Computed values

Formula & Space group & System & Functional & Magnetic moment [μB per atom] \\
\hline
Ni$_{2}$Pt$_{3}$Pd$_{2}$ & I4mm, no. 107 & lattice fixed to that of Co$_{2}$Pt$_{3}$Ni$_{2}$ & PBEsol & 0.20 \\